Calculated properties

Compound  Symmetry  System  Theory  Result
Mg3SSe2  P3m1  -  PBE  elastic-constant Debye temperature TD 280.1 K
TiN (titanium nitride)  -  (001)-plane biaxial strain: -1.5%  PBEsol  electronic density of states near the Fermi level (within about 0.2 eV) 0.390 states/eV per atom; mean Fermi speed 7.477 10⁵ m/s; total energy per atom referenced to zero strain 9.456 meV per atom; half-trace of the in-plane stress tensor (compression negative) -11.58 GPa